Computed values

crystal; case; theory; remark; activation energy from the adsorbed state [eV]; E_TS − E(separated reactants) [eV]
methyl-functionalized amorphous SiO2 (model of SiOCH) with 2.8 Si-CH3/nm² and 1.4 OH/nm²; reaction O-H* + SiHCl3 → O-SiCl3* + H2, supercell area of 1.45 nm²; ωB97M-V//r2SCAN+rVV10; "r2SCAN+rVV10 missed its lab check on barriers; one patch of a glass that a learned potential made; the slab may have a lower form"; 1.77; 1.23
clean Mo(110); reaction SiMe3(NMe2) → SiC4H12N* + CH3* (SiMe3(NMe2) = (dimethylamino)trimethylsilane), supercell area of 1.12 nm²; optB88-vdW//r2SCAN+rVV10; r2SCAN+rVV10 missed its lab check on barriers; 0.62; -0.53